According to HSE06 on r2SCAN geometries, an In atom (neighbours O at 2.07, 2.10, 2.15 and 2.29 Å; nearest metal Zn at 3.16 Å; 2.15 Å from the defect) with the most spin in its sphere at an O vacancy (charge +1; the missing O was bonded to 2 In and 1 Zn; nearest metals Zn at 1.9 Å, In at 2.2 Å, In at 2.5 Å, Zn at 2.8 Å and Zn at 3.1 Å) in amorphous InGaZnO4 (cooled at 270 K/ps) (remark: a learned potential made the glass; this form is never the stable one in HSE06) has a s contribution to the local spin moment in the PAW sphere of 0.113 electrons, a p-orbital spin population in the atom's PAW sphere of 0.067 electrons and a spin-up minus spin-down d occupation in the atom's PAW sphere of 0.007 electrons.